DFT results

GaAl$_{5}$As$_{6}$ (Cm, no. 8), uniaxial strain ∥ [100]: +2%, transverse dimensions constant by GFN1-xTB (tight binding) => E(ε) − E(0) 3.003 meV/atom, uniaxial stress (tension positive) 2.146 GPa
PtCoO$_{2}$ (R$\bar{3}$m, no. 166), uniaxial [0001] strain of +1% by PET-OMat-S (machine-learned potential) => E(ε) − E(0) 1.685 meV/atom, uniaxial stress (tension positive) 5.077 GPa
WMoGeSi$_{3}$ (P4mm, no. 99), (001) in-plane biaxial strain of +2%, no out-of-plane cell relaxation by MACE-MPA-0 (machine-learned potential) => E(ε) − E(0) 19.75 meV/atom, average in-plane stress (σ$_{xx}$ + σ$_{yy}$)/2 (tensile > 0) 10.66 GPa
Ni8GeSi7 (Pm), -2% biaxial strain in the (100) plane by GFN1-xTB (tight binding) (remark: doubtful: it relaxed to a cell whose proportions differ from the given one's by over 8%) => E(ε) − E(0) 3.516 meV/atom, average in-plane stress (σ$_{xx}$ + σ$_{yy}$)/2 (tensile > 0) -2.108 GPa
yttrium orthotantalate (P2$_{1}$, no. 4), +0.8% biaxial strain parallel to (001) by GGA-PBE (remark: doubtful: it includes the strain energy of another functional's geometry) => E(ε) − E(0) -2.568 meV/atom
ordered W$_{0.5}$Mo$_{0.5}$ (Cmme, no. 67), +0.8% biaxial strain parallel to (001) by EAM (force field) => E(ε) − E(0) 3.099 meV/atom, average in-plane stress (σ$_{xx}$ + σ$_{yy}$)/2 (tensile > 0) 3.889 GPa
CoAgAl (P3m1), +2.4% biaxial strain in the (0001) plane, other dimensions held by CHGNet 0.3.0 (machine-learned potential) => E(ε) − E(0) 15.67 meV/atom, average in-plane stress (σ$_{xx}$ + σ$_{yy}$)/2 (tensile > 0) 6.595 GPa
Hg4SSe3 (P3m1), -1.2% biaxial strain in the (0001) plane by PET-OMAD-S (machine-learned potential) => E(ε) − E(0) 1.892 meV/atom, average in-plane stress (σ$_{xx}$ + σ$_{yy}$)/2 (tensile > 0) -0.967 GPa
Nb2 O8 Ti1 W1 (Pm), +0.5% strain applied along the [001] axis by PET-OMat-S (machine-learned potential) => E(ε) − E(0) 0.122 meV/atom, uniaxial stress (tension positive) 0.659 GPa
ordered Zn$_{0.5}$Hg$_{0.5}$Te (P$\bar{4}$m2, no. 115), +1% biaxial strain parallel to (001) by Stillinger-Weber (force field) => E(ε) − E(0) 1.235 meV/atom, average in-plane stress (σ$_{xx}$ + σ$_{yy}$)/2 (tensile > 0) 0.633 GPa
wurtzite gallium mononitride, (11$\bar{2}$0) in-plane biaxial strain of +2.4%, no out-of-plane cell relaxation by GFN1-xTB (tight binding) => E(ε) − E(0) 10.39 meV/atom, average in-plane stress (σ$_{xx}$ + σ$_{yy}$)/2 (tensile > 0) 5.026 GPa
WMo3 (P2/m), +1.2% uniaxial strain along [001] by GGA-PBEsol (remark: doubtful) => E(ε) − E(0) 2.402 meV/atom
Mn2Ir4HgGe (R-3m), +3% biaxial strain in the (0001) plane by PET-OMat-S (machine-learned potential) => E(ε) − E(0) 27.20 meV/atom, average in-plane stress (σ$_{xx}$ + σ$_{yy}$)/2 (tensile > 0) 9.430 GPa
wurtzite BP (P63mc), +1.5% uniaxial strain along [11-20] by GFN1-xTB (tight binding) => E(ε) − E(0) 2.783 meV/atom, uniaxial stress (tension positive) 4.926 GPa
CoCuSi$_{2}$ (Pmc2$_{1}$, no. 26), +2% biaxial strain parallel to (001) by MACE-MPA-0 (machine-learned potential) => E(ε) − E(0) 5.354 meV/atom, average in-plane stress (σ$_{xx}$ + σ$_{yy}$)/2 (tensile > 0) 3.324 GPa
ordered Sn$_{0.75}$Ge$_{0.25}$O (C2/m, no. 12), uniaxial [001] strain of -1.5% by rev-vdW-DF2 => E(ε) − E(0) 0.602 meV/atom, uniaxial stress (tension positive) -0.519 GPa
ZnSiS$_{3}$ (Cc, no. 9), uniaxial strain ∥ [001]: +3%, transverse dimensions constant by GGA-PBEsol => E(ε) − E(0) 5.681 meV/atom, uniaxial stress (tension positive) 3.085 GPa
AlB$_{3}$As$_{4}$ (P$\bar{4}$3m, no. 215), -4.5% biaxial strain parallel to (001) by rSCAN (remark: doubtful: it includes the strain energy of another functional's geometry) => E(ε) − E(0) 57.47 meV/atom
ThCoGa$_{4}$ (Cmcm, no. 63), uniaxial [001] strain of -4.5% by r²SCAN+SOC => E(ε) − E(0) 14.50 meV/atom, uniaxial stress (tension positive) -6.157 GPa
cubic barium metatitanate (Pm$\bar{3}$m, no. 221), -3% biaxial strain parallel to (110) by rigid-ion Morse (force field) => E(ε) − E(0) 26.73 meV/atom, average in-plane stress (σ$_{xx}$ + σ$_{yy}$)/2 (tensile > 0) -11.63 GPa
Cd4SSe2Te (Pmm2), +2% uniaxial strain along [010] by Stillinger-Weber (force field) => E(ε) − E(0) 2.448 meV/atom, uniaxial stress (tension positive) 1.390 GPa
ordered Mg$_{0.25}$Zn$_{0.75}$O (Amm2, no. 38), uniaxial strain ∥ [001]: +2.25%, transverse dimensions constant by LDA => E(ε) − E(0) 3.331 meV/atom, uniaxial stress (tension positive) 3.879 GPa
Pt$_{3}$NiSi$_{4}$ (Pm, no. 6), +1% biaxial strain parallel to (001) by PET-OMAD-S (machine-learned potential) => E(ε) − E(0) 2.353 meV/atom, average in-plane stress (σ$_{xx}$ + σ$_{yy}$)/2 (tensile > 0) 2.594 GPa
AuIn$_{3}$ (C2/m, no. 12), -0.75% biaxial strain parallel to (001) by PET-MAD-S 1.6 (machine-learned potential) (remark: doubtful: it relaxed to a cell whose proportions differ from the given one's by over 8%) => E(ε) − E(0) 0.185 meV/atom, average in-plane stress (σ$_{xx}$ + σ$_{yy}$)/2 (tensile > 0) -0.179 GPa
ordered CdSe$_{0.5}$Te$_{0.5}$ (R3m, no. 160), +2% biaxial strain parallel to (0001) by Stillinger-Weber (force field) => E(ε) − E(0) 7.061 meV/atom, average in-plane stress (σ$_{xx}$ + σ$_{yy}$)/2 (tensile > 0) 1.806 GPa
rhombohedral elemental antimony (R$\bar{3}$m, no. 166), +2.25% biaxial strain parallel to (0001) by PET-MAD-S 1.6 (machine-learned potential) => E(ε) − E(0) 7.416 meV/atom, average in-plane stress (σ$_{xx}$ + σ$_{yy}$)/2 (tensile > 0) 1.652 GPa
MgCd$_{2}$HgTe$_{4}$ (Pm, no. 6), shear strain of +3.38% between the [010] and [100] directions by PET-OMat-S (machine-learned potential) => E(ε) − E(0) 1.961 meV/atom, shear stress σ$_{s}$ 0.515 GPa
BiSb$_{3}$S$_{3}$Te$_{3}$ (R3m, no. 160), uniaxial [100] strain of -3% by PBE+D3(BJ) => E(ε) − E(0) 4.388 meV/atom, uniaxial stress (tension positive) -1.689 GPa
MgCd2PAs (P3m1), +2.4% uniaxial strain along [11-20] by MACE-MPA-0 (machine-learned potential) => E(ε) − E(0) 0.981 meV/atom, uniaxial stress (tension positive) 0.630 GPa
ordered In$_{0.75}$Ga$_{0.25}$N (Pm, no. 6), +1% biaxial strain parallel to (001) by r²SCAN => E(ε) − E(0) 2.090 meV/atom, average in-plane stress (σ$_{xx}$ + σ$_{yy}$)/2 (tensile > 0) 2.474 GPa
LiH (Fm-3m), -3% uniaxial strain along [110] by MACE-MPA-0 (machine-learned potential) => E(ε) − E(0) 2.435 meV/atom, uniaxial stress (tension positive) -3.414 GPa
Na$_{3}$AgS$_{2}$ (Ibam, no. 72), +1% biaxial strain parallel to (001) by RPBE => E(ε) − E(0) 0.808 meV/atom, average in-plane stress (σ$_{xx}$ + σ$_{yy}$)/2 (tensile > 0) 0.475 GPa